Simulation summary

According to r²SCAN, a (001)-oriented surface of La3AsO3 [C2/m] (top layer O, then La, from the bulk band edges) has an IP of 2.52 eV.
At the r2SCAN+rVV10 level, a (1-10)-oriented surface of C18H28Cl4N4O10S2Zn [P-1] (top layer H (out of CHS), then H (out of CH), H, C (out of CH), CH (out of COH), a half layer of H, N, H (out of CH), Cl, C (out of CH), a half layer of H, O (out of COH), H, Cl, O, H (out of CH), H, CH2, C (out of CH), CH, H, CS (out of CHS) and C2O2, from the bulk band edges) shows an IP of 5.27 eV.
At the r²SCAN level, a (11-23)-oriented surface of CaMg3(CO3)4 [R32] (top layer O, then 2 O, O and Ca, from the bulk band edges) shows an IP of 6.95 eV.
According to HSE, a (010)-oriented surface of MgMnGe2O6 [C2/c] (top layer MgO2, then MnGe2O2, from the bulk band edges) has an IP of 6.31 eV.
At the HSE level, the (010) surface of Sc2Te3 [Fddd] (ending in Sc2Te3 over Sc2Te3, from the bulk band edges) shows an IP of 5.04 eV.
According to HSE, a (001)-oriented surface of Y2CoF8 [C2/m] (top layer F (out of 3 F), then Co, from the bulk band edges) has an IP of 9.35 eV.
According to HSE, the (10-1) surface of CsCeF5 [P21/c] (ending in 3 F over 2 F, F, CsCeF3, Cs2Ce2F2, CsCeF3, F, 2 F and 2 F, from the bulk band edges) has an IP of 9.73 eV.
At the r²SCAN level, a (110)-oriented surface of β-ZnB4O7 (top layer BO, then 3 O, from the bulk band edges) shows an IP of 7.44 eV.
At the r²SCAN level, a (001)-oriented surface of Mg2C3 [C2/m] (top layer Mg, then C, from the bulk band edges) shows an IP of 2.96 eV.
According to r²SCAN, a (101)-oriented surface of AgCuCdSiSe4 [I-4] (top layer a half layer of Cd, then Se, from the bulk band edges) has an IP of 5.13 eV.
At the HSE level, the (11-1) surface of MgNbF6 [C2/m] (ending in half a plane of F over F, from the bulk band edges) shows an IP of 6.41 eV.
According to r²SCAN, a (010)-oriented surface of ZnBeSe2 [Pmc21] (top layer ZnSe, then Be, from the bulk band edges) has an IP of 5.84 eV.
According to HSE, a (101)-oriented surface of stannite Cu2ZnSnS4 (top layer a half layer of Zn, then S, from the bulk band edges) has an IP of 5.66 eV. Experimentally, Cu2ZnSnS4 (I-4) has an ionisation energy of 5.28 eV (single crystal, XPS).
According to HSE, a (10-11)-oriented surface of Ba3CaRuO6 [R-3c] (top layer O, then BaCa, from the bulk band edges) has an IP of 2.77 eV.
At the HSE level, a (112)-oriented surface of Ag2CuAsO4 [P1] (top layer a half layer of O, then Ag2As, from the bulk band edges) shows an IP of 5.98 eV.
According to HSE, a (111)-oriented surface of La3Os2O10 [C2/m] (top layer a half layer of O, then O, O, La, OsO, O and O, from the bulk band edges) has an IP of 5.78 eV.
According to HSE, a (112)-oriented surface of Ti2Pt2AlSb [I-42d] (top layer 2 Ti, then Pt, from the bulk band edges) has an IP of 4.17 eV.
At the r2SCAN+rVV10 level, the (001) surface of Bi2Te3 [C2/m] (ending in 2 Te over Bi, from the bulk band edges) shows an IP of 5.17 eV. Experimentally, Bi2Te3 (R-3m) has an ionisation energy of 5.3 eV (photoemission threshold).
According to r²SCAN, a (100)-oriented surface of Ge3N4 [I-43d] (top layer a half layer of N, then Ge, from the bulk band edges) has an IP of 6.17 eV.
According to r2SCAN+rVV10, a (110)-oriented surface of ordered SrTe0.2Se0.8 [I4/m] (top layer SrSe, then SrSe and SrSe, from the bulk band edges) has an IP of 4.68 eV.
According to r2SCAN+rVV10, the (10-10) surface of Cd(OH)Cl [P63mc] (ending in half a plane of O2H2 over CdCl, from the bulk band edges) has an IP of 7.77 eV.
According to HSE, a (120)-oriented surface of PtSnS [Pca21] (top layer Pt, then Sn2S2, from the bulk band edges) has an IP of 5.55 eV.
According to HSE, a (110)-oriented surface of ordered Cd0.5Zn0.5O [Pna21] (top layer Cd, then O, from the bulk band edges) has an IP of 6.57 eV.
At the HSE level, the (20-1) surface of Na2ZnB6O11 [C2/c] (ending in half a plane of B over O, from the bulk band edges) shows an IP of 7.74 eV.
At the r²SCAN level, a (100)-oriented surface of Pb3O4 [Pbam] (top layer 2 O, then 3 Pb, from the bulk band edges) shows an IP of 6.14 eV.
At the HSE level, the (010) surface of Na2CrO4 [Cmcm] (ending in half a plane of O over Na, from the bulk band edges) shows an IP of 8.13 eV.
At the r2SCAN+U level, a (001)-oriented surface of AgCoPO4 [P-1] (top layer O, then P, from the bulk band edges) shows an IP of 6.49 eV.
At the r2SCAN+U level, the (010) surface of BaTi8O16 [P-1] (ending in Ba over 2 O, from the bulk band edges) shows an IP of 2.43 eV.
At the HSE level, a (110)-oriented surface of LiNO3·3H2O [Cmcm] (top layer H, then OH, from the bulk band edges) shows an IP of 7.68 eV.
According to r²SCAN, the (110) surface of Zn2SnGeP4 [I-4] (ending in P over ZnGe, from the bulk band edges) has an IP of 5.51 eV.
At the r2SCAN+rVV10 level, a (0001)-oriented surface of MgSb4Te7 [P-3m1] (top layer Te, then Sb, Te and Mg, from the bulk band edges) shows an IP of 4.61 eV.
At the HSE level, a (001)-oriented surface of MgSn2O3 [Pnma] (top layer O, then Sn, from the bulk band edges) shows an IP of 5.03 eV.